Computed values

We ran r²SCAN+rVV10 on C<sub>4</sub>H<sub>6</sub>O<sub>3</sub>S<sub>2</sub> (P2<sub>1</sub>/c, no. 14) and found that its sulfur 3p occupation number per atom is 4.0 and its VBM-referenced center of mass of the occupied S 3p partial DOS is -2.05 eV.

We ran r2SCAN on Ru<sub>3</sub>Si<sub>5</sub>Sm<sub>2</sub> (P4/mnc, no. 128) and found that its ρλ product along the least favorable axis is 64.0 ×10⁻¹⁶ Ω m².